Q: What does r2SCAN+rVV10 give for MoCl5 adsorbed on Ru(0001) + (2×2)-O_hcp at θ = 1/4 (slab cell with a surface area of 1.01 nm²)?
A: The shortest distance from the molecule's Mo to the surface's O is 2.06 Å, the shortest distance from the molecule's Mo to the surface's Ru is 2.78 Å, the shortest distance from the molecule's Cl to the surface's Ru is 2.43 Å, the relative lengthening of the molecule's most elongated Mo-Cl bond upon adsorption is 14 % and the net molecular charge in the adsorbed state (Bader partitioning) is -0.64 e.

Task: estimate the r2SCAN+rVV10 result for MoO2Cl2 adsorbed on hydroxylated hexagonal La2O3(0001), with 10.0 OH per nm² (1.20 nm² cell) (remark: includes a surface proton's move; the slab has a lower form; the surface has many forms, and lower ones may exist).
Answer: shortest distance from the molecule's Mo to the surface's O 1.86 Å, shortest distance from the molecule's O to the surface's La 2.70 Å, shortest distance from the molecule's Cl to the surface's La 3.11 Å, relative lengthening of the molecule's most elongated Mo-Cl bond upon adsorption 19 % and net molecular charge in the adsorbed state (Bader partitioning) -0.50 e

Q: What does r2SCAN+rVV10 give for MoF6 adsorbed on amorphous InGaZnO4 with 6.9 OH per nm² (1.16 nm² cell) (remark: a lower, reacted state exists; includes a rearrangement of the surface; one patch of a glass that a learned potential made; the slab has a lower form)?
A: The shortest distance from the molecule's Mo to the surface's O is 1.75 Å, the shortest distance from the molecule's F to the surface's In is 2.18 Å, the shortest distance from the molecule's F to the surface's H is 1.61 Å, the relative lengthening of the molecule's most elongated Mo-F bond upon adsorption is 14 % and the net molecular charge in the adsorbed state (Bader partitioning) is -0.72 e.